DFT-LDA predicts that a neutral Ta-on-W antisite (site 1 of 2) in TaW4N5 (Cm) (30-atom cell) has a density of states within about 0.4 eV of the Fermi level of 0.428 states/eV per atom.

HSE06+D3(BJ) gives a neutral S vacancy (site 5 of 8) in Ta₂WVS₈ (No. 156) (supercell size: 36 atoms) (remark: doubtful: the cells may be in different spin or electronic states, so their differences needn't come from the stated change) a density of states within about 0.4 eV of the Fermi level of 0.157 states/eV per atom, a spin polarisation near the Fermi level of -50.53 %, a net spin moment of the cell of 6.245 μB and a largest spin moment on one atom of 0.477 μB.

GGA-PBEsol gives Cr on the vanadium site in Nb₃VS₆ (No. 182) (1 of 4 replaced) a density of states within about 0.4 eV of the Fermi level of 0.197 states/eV per atom, a spin polarisation near the Fermi level of 53.64 %, a net spin moment of the cell of 9.058 μB and a largest spin moment on one atom of 2.565 μB.

GGA-PBEsol gives a neutral Ti vacancy (site 3 of 3) in NaTi₅Se₈ (No. 12) (supercell size: 28 atoms) a density of states within about 0.4 eV of the Fermi level of 0.553 states/eV per atom.

r2SCAN+D3(BJ)-ATM+SOC predicts that Hf₂TiInC (No. 123) has a density of states within about 0.4 eV of the Fermi level of 0.635 states/eV per atom.

HSEsol gives Nb on the Ti site (13-fold site) in Ti₄In₂C (No. 141) (1 of 16 replaced) a density of states within about 0.4 eV of the Fermi level of 0.514 states/eV per atom.

rev-vdW-DF2 predicts that InGa₂S₄ (No. 6) has a density of states within about 0.4 eV of the Fermi level of 0.175 states/eV per atom and an energy of mixing from In3S4 and Ga3S4 in the R-3m structure of 14.39 meV/atom.

LAK gives ZrRh₅Si (No. 123) a density of states within about 0.4 eV of the Fermi level of 0.747 states/eV per atom.

GGA-PBEsol predicts that O on the F site in a sheet of titanium monofluoride (1 of 18 replaced) has a density of states within about 0.4 eV of the Fermi level of 0.220 states/eV per atom.

GGA-PBEsol predicts that N on the Se site in Ti₅Se₄ (No. 87) (1 of 12 replaced) has a density of states within about 0.4 eV of the Fermi level of 0.736 states/eV per atom.

r²SCAN gives a neutral Mo vacancy (site 4 of 7) in WMo7N4 (Pmm2) (24-atom cell) a density of states within about 0.4 eV of the Fermi level of 0.535 states/eV per atom.

r2SCAN+D3(BJ) predicts that Bi on the Te site (site 1 of 2) in SnPtS₃Te (No. 8) (1 of 4 replaced) has a density of states within about 0.4 eV of the Fermi level of 0.194 states/eV per atom.

GGA-PBEsol gives Pt4In3Ga (Fmmm) a density of states within about 0.4 eV of the Fermi level of 0.397 states/eV per atom.

r2SCAN+SOC gives Sn on the Si site (5-fold site) in Sr₂Pt₄NiSi₃ (No. 115) (1 of 12 replaced) a density of states within about 0.4 eV of the Fermi level of 0.597 states/eV per atom.

HSE gives O on the N site (next to 6 Ti) in VTiCN (No. 160) (1 of 8 replaced) a density of states within about 0.4 eV of the Fermi level of 0.325 states/eV per atom.

r2SCAN+SOC predicts that Sr on the Ag site in α′-Ag₃In (1 of 24 replaced) has a density of states within about 0.4 eV of the Fermi level of 0.326 states/eV per atom.

DFT-LDA predicts that Mo substituting for Fe (next to 4 Fe and 4 Si) in Fe3Si (Fm-3m) (16.7% Mo) has a density of states within about 0.4 eV of the Fermi level of 1.053 states/eV per atom, a spin polarisation near the Fermi level of -1.43 %, a net spin moment of the cell of 6.269 μB and a largest spin moment on one atom of 2.043 μB.

GGA-PBEsol predicts that a neutral Y self-interstitial in Y₆NiSb₂ (No. 189) (supercell size: 27 atoms) has a density of states within about 0.4 eV of the Fermi level of 1.043 states/eV per atom and a largest spin moment on one atom of 0.000 μB.

BEEF-vdW gives CrCo₂Zn₂ (No. 139) a density of states within about 0.4 eV of the Fermi level of 0.759 states/eV per atom.

GGA-PBEsol predicts that Cu substituting for Fe (next to 4 Fe and 8 Pt) in Fe6CoPt2Ni (P4mm) (16.7% Cu) has a density of states within about 0.4 eV of the Fermi level of 0.865 states/eV per atom, a spin polarisation near the Fermi level of -30.62 %, a net spin moment of the cell of 16.19 μB and a largest spin moment on one atom of 2.888 μB.

DFT-LDA gives a neutral Cu vacancy (next to 10 Cu and 2 Si) in pentacopper silicide (No. 189) (supercell size: 36 atoms) a density of states within about 0.4 eV of the Fermi level of 0.329 states/eV per atom.

HSE predicts that U2RhSi3 (P6/mmm) has a density of states within about 0.4 eV of the Fermi level of 0.397 states/eV per atom, a spin polarisation near the Fermi level of 18.12 % and a largest spin moment on one atom of 2.135 μB.

r²SCAN gives Au₉AgIn₂ (No. 123) a density of states within about 0.4 eV of the Fermi level of 0.299 states/eV per atom.

GGA-PBEsol gives Ba6In2O (P21/c) a density of states within about 0.4 eV of the Fermi level of 0.940 states/eV per atom.